Q: What does HISS give for K2CaMgAs2 (No. 115)?
A: The calculated bandgap energy is 2.16 eV.

Task: estimate the r2SCAN+SOC result for YRuIrSi2 (I-4m2).
Answer: calculated bandgap energy 0.00 eV

Measurements on unstrained YTaO4 (phase not stated) find an optical gap of 5.1 eV (absorbance spectrum).
Task: estimate the DD-r2SCANH result for yttrium orthotantalate (No. 141) (fixed YVO4 cell).
Answer: calculated bandgap energy 7.49 eV

Task: estimate the LDA result for GeSi6C (No. 111) (fixed SnSi6C cell).
Answer: calculated bandgap energy 0.00 eV

Task: estimate the r2SCAN50+SOC result for LuIn3O4F4 (No. 1).
Answer: calculated bandgap energy 6.42 eV

Task: estimate the HSE06 result for Te3SeO8 (No. 5).
Answer: calculated bandgap energy 4.14 eV

Measurements on SnS (Pnma) at ambient pressure find a band gap of 1.09 eV (300 K, indirect).
Q: What does vdW-DF3-opt1 give for orthorhombic stannous sulfide (No. 62) (pressure: 4.5 GPa)?
A: The calculated bandgap energy is 0.24 eV.

Q: What does r2SCAN give for Zr3P2O3 (No. 63)?
A: The calculated bandgap energy is 0.72 eV.